Calculated properties

VO2(M1) (P21/c) | r2SCAN | max. atomic moment 0.86 μB | saturation magnetic polarisation Js 0.40 T | energy gain of the FM state over the most stable alternative spin configuration 55 meV per magnetic atom
tetragonal Y3ZrPd12 (#123) | r2SCAN, with independent particles | optical constant k of the film at 248 nm 2.69 | real part of the film's complex refractive index at 248 nm 1.74
(10-17) rhombohedral TlSn4Se8 surface (#166) | r2SCAN+rVV10 | surface energy per unit area 0.29 J m⁻²
triclinic Ba3Ga4O9 (#2) | Boltzmann equation in r2SCAN | proportion of κL due to wave-like phonon tunnelling at 300 K (Boltzmann equation, r2SCAN) 24.46 % | r2SCAN anisotropy ratio (max/min) of the lattice thermal conductivity κL at 300 K 1.25 | r2SCAN phonon thermal conductivity κph in the direction of poorest heat conduction at 300 K 1.38 W/mK | r2SCAN average phonon linewidth-to-frequency ratio at 300 K 3.1 % | lattice thermal conductivity (κxx + κyy + κzz)/3 at 300 K (r2SCAN, BTE) 1.51 W/mK
(331) cubic Sr8Ni surface (#225) | r2SCAN | surface energy per unit area 0.36 J m⁻²
tetragonal BaPd2Cd9 (#141) | r2SCAN | net magnetization 0.00 μ_B/atom
Ti4GeC3 MAX phase | r2SCAN, for the best-conducting or the mean polarisation (remark: above a zero of ε1 at 0.63 eV that is too damped to count) | Epl of the lowest plasmon mode (best-conducting or average polarization) 12.57 eV
monoclinic Sc5O7 (#12) | r2SCAN | mean linear thermal expansion coefficient at 300 K within the full quasi-harmonic approximation (r2SCAN) 9.2 10⁻⁶/K | degree of cancellation of the positive thermal expansivity contribution by negative-γ phonon modes at T = 300 K (r2SCAN meta-GGA) 0.00 %
(10-10) trigonal Li2UCl6 surface (#162) | r2SCAN | surface energy per unit area 0.15 J m⁻²
monoclinic IrSbSe4 (#12) | r2SCAN+rVV10 with the gap of HSE06, with independent particles | optical constant k of the film at 193 nm 2.22 | real part of the film's complex refractive index at 193 nm 1.77
Rh2FeAl (Fm-3m), (211) surface | r2SCAN | WF 4.32 eV
orthorhombic Cs2P2S6 (#71) | TASK | computed energy difference ΔEg between the smallest direct and fundamental band gaps in TASK 0.00 eV